Calculated properties

When C$_{Si}$–Sb$_{Si}$ in Si-I (charge 0, spin 1/2, about C3v symmetry, nucleus: Sb with 3 Si at 2.57 to 2.58 Å and 1 C at 2.58 Å, part of the defect, 2.58 Å from the atom with the most spin) is calculated with PBEsol on HSE06 geometries, the quadrupole coupling eQVzz/h of ¹²¹Sb is -154 MHz and the net spin on the atom (in its Voronoi cell) is 0.112 electrons.